WMo₄Rh₅ (P4/mmm), Pd-on-Rh substitution (Pd_Rh) (site 3 of 3), 20% Pd; hybrid DFT (HSE06); density of states N(E) averaged over approximately EF ± 0.4 eV: 0.453 states/eV per atom
La₃YPt₈ (Cm); r2SCAN+rVV10; density of states N(E) averaged over approximately EF ± 0.4 eV: 0.462 states/eV per atom
ZrCo3B2 (R-3m), Ti substituting for Zr (site 1 of 2), 1 in 6; DFT-PBEsol; density of states N(E) averaged over approximately EF ± 0.4 eV: 0.580 states/eV per atom
Ti2Mo6CN3 (C2), neutral O interstitial, 36-atom cell; r2SCAN-L; density of states N(E) averaged over approximately EF ± 0.4 eV: 0.483 states/eV per atom
Ti₃VGe₄Si₄ (C2), neutral antisite Si on the Ge sublattice (Si_Ge) (next to 3 Ge, 2 Si, 2 Ti and 3 V), 36-atom cell; hybrid DFT (HSE06); density of states N(E) averaged over approximately EF ± 0.4 eV: 0.246 states/eV per atom
La2Ni2GeSi (P4mm), Zn substituting for Si, 1 in 4; r2SCAN+rVV10+SOC; density of states N(E) averaged over approximately EF ± 0.4 eV: 0.712 states/eV per atom
FeNbF₆ (Fm3̄m); r2SCAN+rVV10; density of states N(E) averaged over approximately EF ± 0.4 eV: 0.558 states/eV per atom; spin polarization near EF: -100 %; max. atomic spin moment ms: 3.696 Bohr magnetons
La6In2C (Fm-3m), Zn substituting for In, 1 in 8; hybrid DFT (HSE06); density of states N(E) averaged over approximately EF ± 0.4 eV: 0.810 states/eV per atom
Pt₂CuAl₃ (P4̄m2), neutral vacancy on the Al sublattice (V_Al) (next to 5 Al, 1 Cu and 4 Pt), 24-atom cell; hybrid DFT (HSE06); density of states N(E) averaged over approximately EF ± 0.4 eV: 0.322 states/eV per atom
Ta₂Si (I4/mcm), Be-on-Si substitution (Be_Si), 1 in 8; DFT (r2SCAN); density of states N(E) averaged over approximately EF ± 0.4 eV: 0.522 states/eV per atom
Fe₄GaAl₃ (Pmmm), Zn-on-Fe substitution (Zn_Fe) (next to 6 Al and 2 Ga), 25% Zn; BEEF-vdW; density of states N(E) averaged over approximately EF ± 0.4 eV: 0.842 states/eV per atom; net spin magnetisation per cell: 0.000 Bohr magnetons; max. atomic spin moment ms: 0.000 Bohr magnetons
Mg₆Ir (Cmcm), neutral vacancy on the Ir sublattice (V_Ir), 42-atom cell; DFT (r2SCAN); density of states N(E) averaged over approximately EF ± 0.4 eV: 0.409 states/eV per atom